{"compound": "(110) surface of molybdenum with a 2×1 superstructure of oxygen in threefold hollows at half-monolayer coverage", "system": "surface Mo atom (bonded to O and 10 Mo, and to N of the adsorbate; 1.0 Å below the adsorbate-free surface's top heavy atom) beside intact adsorbed aniline, coverage = 0.89/nm2", "method": "r2SCAN+rVV10", "r(Mo-O) [Å]": 2.10, "shortest Mo-Mo bond distance [Å]": 2.61, "maximum Mo–Mo bond length [Å]": 3.27, "Mo–N(ads) bond length [Å]": 2.40}